When holes in double perovskite LiLa2NbO6 is calculated with HSE06 + spin-orbit coupling, the highest power factor over relaxation time (300 K) is 20 ×10¹⁰ W/(m K² s), the highest power factor over relaxation time (600 K) is 20 ×10¹⁰ W/(m K² s) and the highest power factor over relaxation time (900 K) is 19 ×10¹⁰ W/(m K² s).